1. MgAcLiSe3 (space group P21/m): DFT (r2SCAN) m_h* along [101] 0.39 m_0, hole effective mass along the b axis 2.0 m_0, m_h* at 5° from [10−1] 5.5 m_0
2. C32H20Cl4Cu2N2O8 (space group C2/m): r²SCAN+rVV10 shifted to the HSE06 gap long-wavelength refractive index 1.68, electronic contribution to the dielectric constant 2.81, RI at 589 nm 1.70, long-wavelength birefringence 0.100, Δn(589 nm) 0.102, constringence 37
3. InYLi2Br6 (space group R3): r²SCAN+rVV10 mean atoms-in-molecules (AIM) basin volume for Li 4.0 Å³, mean atoms-in-molecules (AIM) basin volume for Y 15.1 Å³, mean atoms-in-molecules (AIM) basin volume for In 30.7 Å³, mean atoms-in-molecules (AIM) basin volume for Br 38.7 Å³
4. CdCu2O4 (space group I41/amd): DFT (r2SCAN) 3d-projected electron count per Cu site in the occupied bands 9.0, DOS-weighted average of E − E_VBM over occupied Cu 3d states -2.87 eV, 4d-projected electron count per Cd site in the occupied bands 9.9, DOS-weighted average of E − E_VBM over occupied Cd 4d states -6.87 eV, 2p-projected electron count per O site in the occupied bands 5.0, DOS-weighted average of E − E_VBM over occupied O 2p states -2.99 eV
5. WMnCa2O6 (space group R3): r²SCAN+U shear modulus G 56.1 GPa, Young's modulus 146 GPa, Poisson ratio 0.30, crystallographic density D_x 5.58 g/cm^3, bulk modulus (K) 117 GPa, A_U 0.40
6. CuNiV2 (space group P4/mmm): DFT (r2SCAN) d_NN(Cu–Cu) 2.53 Å, d_NN(Ni–Ni) 2.53 Å, d_NN(V–V) 2.53 Å
7. Au3Hf2 (space group P4/nmm): DFT (r2SCAN) d_NN(Hf–Au) 2.87 Å, d_NN(Au–Au) 2.88 Å
8. C14H8Mn2N2O10 (space group P21/c): r²SCAN+rVV10 shifted to the HSE06 gap n (λ = 589 nm, E at 14° to a) 1.71, refractive index n_b at 589 nm 1.74, n(589 nm) at 47° from c 2.00